1. Rh5Al3 (Cmmm), under biaxial strain of +2% in the (010) plane, other dimensions fixed: r²SCAN+SOC D(E) averaged from about 0.2 eV below to about 0.2 eV above E_F 0.584 states/eV per atom
2. FeRh4AgGa2 (P4/mmm): DFT-r2SCAN D(E) averaged from about 0.2 eV below to about 0.2 eV above E_F 0.407 states/eV per atom, spin polarization ratio near the Fermi energy -28.55 %, highest spin moment of any atom 3.378 Bohr magnetons
3. HfCuGa2 (Cmcm), pressure: 8 GPa: DFT-r2SCAN D(E) averaged from about 0.2 eV below to about 0.2 eV above E_F 0.411 states/eV per atom
4. Zr4Ru2NiGa (R-3m): DFT-PBEsol D(E) averaged from about 0.2 eV below to about 0.2 eV above E_F 0.796 states/eV per atom
5. Zr3PbC (Cmcm): MGGAC D(E) averaged from about 0.2 eV below to about 0.2 eV above E_F 0.462 states/eV per atom
6. Ti2ZrSe5Te (P3m1), (0001) plane strained biaxially by -3%: optPBE-vdW D(E) averaged from about 0.2 eV below to about 0.2 eV above E_F 0.337 states/eV per atom, E_strained − E_unstrained 15.98 meV/atom, mean biaxial stress (tension positive) -3.578 GPa
7. AsTe2 (R-3m): r²SCAN+D3(BJ) D(E) averaged from about 0.2 eV below to about 0.2 eV above E_F 0.754 states/eV per atom
8. WAs (Pnma): DFT-PBEsol D(E) averaged from about 0.2 eV below to about 0.2 eV above E_F 0.442 states/eV per atom
9. Ni2Zn (Immm): DFT-HSE06 (remark: doubtful: a missing or small moment may come from starting with too little spin, or none) D(E) averaged from about 0.2 eV below to about 0.2 eV above E_F 0.519 states/eV per atom, Fermi-surface average of v_F 5.410 10⁵ m/s
10. CaSrZn2Sn2 (P-3m1): vdW-DF3-opt2 D(E) averaged from about 0.2 eV below to about 0.2 eV above E_F 0.207 states/eV per atom
11. NbIrGa5 (P4/mmm), pressure: 5 GPa: DFT-HSE06 D(E) averaged from about 0.2 eV below to about 0.2 eV above E_F 0.317 states/eV per atom
12. Mg4Co2NiZn (R-3m): DFT-PBEsol D(E) averaged from about 0.2 eV below to about 0.2 eV above E_F 0.616 states/eV per atom, spin polarization ratio near the Fermi energy -1.04 %, G_H 25.85 GPa, modulus of elasticity (Hill average) 70.85 GPa, stiffness matrix element C11 171.1 GPa, stiffness matrix element C12 65.89 GPa
13. Zr2InB (R-3m): PBEsol+SOC D(E) averaged from about 0.2 eV below to about 0.2 eV above E_F 0.599 states/eV per atom, Fermi-surface average of v_F 4.046 10⁵ m/s
14. Sr2ZrPd3Sb4 (P-4m2): AM05 D(E) averaged from about 0.2 eV below to about 0.2 eV above E_F 0.407 states/eV per atom
15. NdScAs (I4/mmm): r²SCAN+SOC D(E) averaged from about 0.2 eV below to about 0.2 eV above E_F 0.986 states/eV per atom, highest spin moment of any atom 3.192 Bohr magnetons, maximum absolute local orbital moment 0.596 Bohr magnetons
16. In3S4 (C2/m): DFT-PBEsol D(E) averaged from about 0.2 eV below to about 0.2 eV above E_F 0.176 states/eV per atom, G_H 23.92 GPa, modulus of elasticity (Hill average) 62.49 GPa, E − E(Fd-3m) -2.21 meV/atom, Poisson's ratio (Hill) 0.306, longitudinal wave speed c_L in a polycrystal 4.164 km s⁻¹
17. LuBi (Pm-3m): DFT (LDA) D(E) averaged from about 0.2 eV below to about 0.2 eV above E_F 0.936 states/eV per atom
18. TaSn (I4/mmm), at the lattice parameters of VSn: DFT-PBEsol D(E) averaged from about 0.2 eV below to about 0.2 eV above E_F 0.793 states/eV per atom, Fermi-surface average of v_F 3.964 10⁵ m/s
19. MoRu2Zn (Fm-3m): HSEsol D(E) averaged from about 0.2 eV below to about 0.2 eV above E_F 0.119 states/eV per atom, G_H 128.6 GPa, modulus of elasticity (Hill average) 336.5 GPa, stiffness matrix element C11 440.5 GPa, stiffness matrix element C12 219.1 GPa, stiffness matrix element C44 142.1 GPa
20. SrNiPdSn (P-6m2): LAK D(E) averaged from about 0.2 eV below to about 0.2 eV above E_F 0.571 states/eV per atom
21. MgSc2Ge2 (P4/mbm), [001]–[110] shear strain: +2.25%: DFT-PBEsol D(E) averaged from about 0.2 eV below to about 0.2 eV above E_F 0.348 states/eV per atom, E_strained − E_unstrained 2.450 meV/atom, shear stress 1.849 GPa
22. LaErCu2Si2 (P-3m1): DFT-HSE06 D(E) averaged from about 0.2 eV below to about 0.2 eV above E_F 0.217 states/eV per atom, spin polarization ratio near the Fermi energy 10.58 %, highest spin moment of any atom 3.025 Bohr magnetons
23. MAX-phase Ti2GaC, ε = +2.4% along [0001], all other strain components zero: DFT-PBEsol D(E) averaged from about 0.2 eV below to about 0.2 eV above E_F 0.336 states/eV per atom, E_strained − E_unstrained 6.339 meV/atom, applied uniaxial stress (σ > 0 for tension) 6.405 GPa
24. Ba2CuF6 (I4/mmm): DFT (LDA) D(E) averaged from about 0.2 eV below to about 0.2 eV above E_F 0.362 states/eV per atom, highest spin moment of any atom 0.001 Bohr magnetons
25. Mo3Pd2 (I4/mmm): PBEsol+SOC D(E) averaged from about 0.2 eV below to about 0.2 eV above E_F 0.919 states/eV per atom
26. Ga4S4SeTe (C2/m), at 12 GPa: MS1 D(E) averaged from about 0.2 eV below to about 0.2 eV above E_F 0.358 states/eV per atom
27. Ir2C (Pnnm): v2-sregTM D(E) averaged from about 0.2 eV below to about 0.2 eV above E_F 0.497 states/eV per atom
28. CoPt2Ni5 (I4/mmm), +1.5% uniaxial strain along [001], other dimensions held: OFR2 D(E) averaged from about 0.2 eV below to about 0.2 eV above E_F 1.169 states/eV per atom, spin polarization ratio near the Fermi energy -66.85 %, highest spin moment of any atom 1.959 Bohr magnetons
29. Sn2PtTe6 (P-3m1), -3.6% biaxial strain in the (10-10) plane: HSEsol D(E) averaged from about 0.2 eV below to about 0.2 eV above E_F 0.285 states/eV per atom
30. CuSnSb2 (I-42d), under biaxial strain of +1.5% in the (001) plane, other dimensions fixed: DFT-PBEsol D(E) averaged from about 0.2 eV below to about 0.2 eV above E_F 0.522 states/eV per atom, E_strained − E_unstrained 4.237 meV/atom, mean biaxial stress (tension positive) 1.573 GPa
31. NiAgCu2 (P2/m): DFT-HSE06 D(E) averaged from about 0.2 eV below to about 0.2 eV above E_F 0.284 states/eV per atom, Fermi-surface average of v_F 9.107 10⁵ m/s
32. W5Mo (C2/m): optB88-vdW D(E) averaged from about 0.2 eV below to about 0.2 eV above E_F 0.504 states/eV per atom